[DFT (PBEsol)] orthorhombic aluminium nitride (No. 36), biaxially strained by +3% in the (10-10) plane: a-axis lattice constant = 3.207 Å, b lattice parameter = 5.295 Å, unit-cell parameter c = 5.133 Å
[WC] (10-10) trigonal SnMg2S3 surface (No. 164), 9.8 Å thick (remark: doubtful: it includes the strain energy of another functional's geometry): surface energy per unit area = 0.91 J/m²
[PBE+D3] Cd2SeS (P-4m2): mixing enthalpy with respect to F-43m CdSe and F-43m CdS = 5.485 meV/atom
[SevenNet-l3i5 (machine-learned potential)] Sn3Ge (P-4m2): mixing energy relative to Ge and Sn in the Fd-3m structure = 24.33 meV/atom
[DFT (PBE)] (100) tetragonal ordered In0.75Ga0.25Te surface (No. 121), 16.4 Å thick: computed band gap = 0.00 eV
[DFT (r2SCAN)] tetragonal Zn4RbAs3 (No. 123), substitutional Sr impurity at the Rb site, substituted fraction x = 1/4: a-axis lattice constant = 4.200 Å, unit-cell parameter c = 9.920 Å, mean dopant–neighbour distance over the 20 closest atoms = 3.873 Å, lattice volume change on a per-atom basis = -2.316 %
[DFT (PBEsol)] (11-20) trigonal zinc silicon diphosphide surface (No. 156), 3.7 Å thick: electron affinity (EA) = 4.23 eV
[DFT (PBEsol)] (100) alpha-cristobalite silicon dioxide surface (No. 92), 5.0 Å thick: avg. NN distance rNN = 1.641 Å, z_max − z_min of the slab's atomic positions = 2.164 Å, closest atom–atom distance = 1.628 Å
[DFT (LDA)] trigonal Si3GeSn2 (No. 156), neutral Ge monovacancy, supercell of 24 atoms (remark: doubtful): density of states N(E) averaged over approximately EF ± 0.4 eV = 0.299 states/eV per atom
[DFT (PBEsol)] cubic Ru3Cu (No. 221): computed band gap = 0.00 eV
[DFT (PBE)] (11-20) rhombohedral ordered Sc0.5Al0.5N surface (No. 166), 7.6 Å thick: surface energy per unit area = 2.65 J/m²
[DFT (LDA)] (110) fcc elemental tin surface, 5.1 Å thick: density of states N(E) averaged over approximately EF ± 0.2 eV = 0.673 states/eV per atom